{"compound": "amorphous Al2O3 surface bearing 7.2 OH groups per nm²", "system": "reaction O-H* + Mo(PhEt)2 → O-Mo(PhEt)(PhEt·H)* (Mo(PhEt)2 = bis(ethylbenzene)molybdenum) at a full inhibitor layer of bis(dimethylamino)dimethylsilane (bound by SiMe2(NMe2)2 + H* → SiC4H12N* + C2H7N; 1.8 per nm²), less one molecule per cell,, 10 Pa gas pressure, 1.11 nm² cell", "method": "transition-state theory on rev-vdW-DF2//r2SCAN+rVV10", "remark": "not checked against measurements; an unconfirmed saddle; crowded by its periodic images; one patch of a glass that a learned potential made; the slab has a lower form; with estimated vibrations", "Arrhenius activation energy of the reaction from the adsorbed state (250 °C) [eV]": 1.53, "log10 of the rate constant of the reaction from the adsorbed state in s⁻¹ (250 °C)": -2.5, "log10 of the forward rate per site in s⁻¹, ignoring the reverse reaction (250 °C)": -6.8}
{"compound": "amorphous SiO2 surface bearing 4.1 OH groups per nm²", "system": "reaction O-H* + MoO2Cl2 → O-MoO2Cl* + HCl at a full inhibitor layer of (3-aminopropyl)triethoxysilane (bound by APTES + H* → SiC7H18NO2* + C2H6O; 1.4 per nm²), 10 Pa gas pressure, 1.45 nm² cell", "method": "transition-state theory on rev-vdW-DF2//r2SCAN+rVV10", "remark": "not checked against measurements; an unconfirmed saddle; one patch of a glass that a learned potential made; the slab has a lower form; with estimated vibrations", "Arrhenius activation energy of the reaction from the adsorbed state (400 °C) [eV]": 1.14, "log10 of the rate constant of the reaction from the adsorbed state in s⁻¹ (400 °C)": 4.7, "log10 of the reverse rate constant in s⁻¹ (400 °C)": 12.2, "log10 of the reaction probability per collision (400 °C)": -8.0}
{"compound": "amorphous HfO2 surface bearing 6.7 OH groups per nm²", "system": "reaction O-H* + Hf(NMe2)4 → O-Hf(NMe2)3* + HNMe2 (Hf(NMe2)4 = tetrakis(dimethylamido)hafnium) at a full inhibitor layer of aniline (bound by aniline + OH* → C6H6N* + H2O; 4.2 per nm²), less one molecule per cell,, 10 Pa gas pressure, 1.19 nm² cell", "method": "transition-state theory on HSE06-D3(BJ)//r2SCAN+rVV10", "remark": "not checked against measurements; a surface atom is drawn up, over an unknown barrier; an unconfirmed saddle; one patch of a glass that a learned potential made; with estimated vibrations", "Arrhenius activation energy of the reaction from the adsorbed state (250 °C) [eV]": 1.32, "log10 of the rate constant of the reaction from the adsorbed state in s⁻¹ (250 °C)": -3.4, "log10 of the reverse rate constant in s⁻¹ (250 °C)": 6.4, "log10 of the reaction probability per collision (250 °C)": -13.9}
{"compound": "bare Ru(0001)", "system": "reaction [C4H9S]* + AlMe2(OiPr) → Me* + [C4H9S]AlMe(OiPr) (AlMe2(OiPr) = isopropoxodimethylaluminium) at a full inhibitor layer of butanethiol (bound by BuSH → C4H9S* + ½ H2; 5.7 per nm²), 1.57 nm² cell, gas at 10 Pa", "method": "transition-state theory on optB88-vdW//r2SCAN+rVV10", "remark": "not checked against measurements; from a constrained structure, not a true saddle; with estimated vibrations", "Arrhenius activation energy of the reaction from the adsorbed state (250 °C) [eV]": 2.32, "log10 of the rate constant of the reaction from the adsorbed state in s⁻¹ (250 °C)": -11.3, "log10 of the reaction probability per collision (250 °C)": -24.4}
{"compound": "NH2/NH-terminated amorphous Si3N4 (4.3 NH2/nm², 4.3 NH/nm²)", "system": "reaction [C4H10O3Si]H* + RuO4 → [C4H10O3Si]ORuO2(OH)* at a full inhibitor layer of butyltrihydroxysilane (bound by Si(nBu)(OH)3 + NH2* → SiC4H11O3* + NH3; 3.4 per nm²), less one molecule per cell,, 10 Pa gas pressure, 1.16 nm² cell", "method": "transition-state theory on optB88-vdW//r2SCAN+rVV10", "remark": "not checked against measurements; its edge-sharing tetrahedra may be unusually reactive; one patch of a glass that a learned potential made; the reference layer relaxed to a lower form; the slab has a lower form; with estimated vibrations", "Arrhenius activation energy of the reaction from the adsorbed state (250 °C) [eV]": 1.23, "log10 of the rate constant of the reaction from the adsorbed state in s⁻¹ (250 °C)": 0.8, "log10 of the reverse rate constant in s⁻¹ (250 °C)": 0.3, "log10 of the reaction probability per collision (250 °C)": -7.0}
{"compound": "bare W(110)", "system": "reaction HfCp(NMe2)3 → C11H22HfN3* + H* (by C-H scission; HfCp(NMe2)3 = (cyclopentadienyl)tris(dimethylamido)hafnium) at a full inhibitor layer of trichloro(propyl)silane (bound by Si(nPr)Cl3 → SiC3H7* + 3 Cl*; 1.3 per nm²), less one molecule per cell,, 1.48 nm² cell, gas at 10 Pa", "method": "transition-state theory on optB88-vdW//r2SCAN+rVV10", "remark": "not checked against measurements; an unconfirmed saddle; the inhibitors move aside, over an unknown barrier; with estimated vibrations", "Arrhenius activation energy of the reaction from the adsorbed state (250 °C) [eV]": 0.34, "log10 of the rate constant of the reaction from the adsorbed state in s⁻¹ (250 °C)": 9.8, "log10 of the reverse rate constant in s⁻¹ (250 °C)": 1.7, "log10 of the reaction probability per collision (250 °C)": 0.0}